DFT results

Si₁₃C (space group Imm2, orthorhombic) (P = 20 GPa) was studied in DFT (r2SCAN), where its volume equals 16.0 Å³ per atom.

Within DD-PBE0, Sr₂MgH₆ (space group P3̄m1, trigonal) (-1% [112̄0] uniaxial strain) is found to have a computed band gap of 4.13 eV.